DFT results

scandium titanium oxide (Sc₂Ti₂O₇) (C2/m)
functional: DFT-r2SCAN
hole mass (at 22° from a): 0.88 m_e
hole mass (at 22° from the normal to the ab plane): 3.8 m_e
hole mass (along b): 4.7 m_e

NaSr₂LaTi₄O₁₂ (P4̄2m)
functional: DFT-r2SCAN
hole mass (in the ab plane): 3.1 m_e
hole mass (along c): 1.3 m_e

LaCuSnTeSe₂ (Cmcm)
functional: r²SCAN+rVV10
hole mass (along a): 0.42 m_e
hole mass (along b): 1.3 m_e
hole mass (along c): 2.1 m_e

NaTl(BF4)2 (P-3)
functional: DFT-r2SCAN
hole mass (in the ab plane): 5.0 m_e

CaNb(BO₃)₂ (R3̄)
functional: DFT-r2SCAN
hole mass (in the ab plane): 15 m_e
hole mass (along c): 10 m_e

AcBeGeH (P3m1)
functional: DFT-r2SCAN
hole mass (in the ab plane): 0.22 m_e
hole mass (along c): 0.75 m_e

Tl3PrY2Te6 (C2/m)
functional: r²SCAN+rVV10
hole mass (normal to the ab plane): 0.18 m_e
hole mass (along a): 0.26 m_e
hole mass (along b): 0.26 m_e

lead magnesium fluoride (PbMgF₄) (Cmc2₁)
functional: DFT-r2SCAN
hole mass (along c): 3.7 m_e
hole mass (along a): 4.5 m_e
hole mass (along b): 40 m_e

barium indium phosphide (BaIn₂P₂) (P2₁/c)
functional: r²SCAN+rVV10
hole mass (at 4° from c): 0.53 m_e
hole mass (along b): 0.90 m_e
hole mass (at 4° from the normal to the bc plane): 0.95 m_e

rubidium praseodymium samarium selenide (Rb₃Pr₂SmSe₆) (C2/m)
functional: r²SCAN+rVV10
hole mass (along a): 0.57 m_e
hole mass (along b): 0.57 m_e
hole mass (normal to the ab plane): 3.1 m_e

BaAgAsSe₃ (C2/m)
functional: r²SCAN+rVV10
hole mass (along b): 0.86 m_e
hole mass (at 9° from [10−1]): 1.3 m_e
hole mass (at 3° from [101]): 2.3 m_e

GdCuOS (P4/nmm)
functional: DFT-r2SCAN
hole mass (in the ab plane): 0.90 m_e
hole mass (along c): 4.0 m_e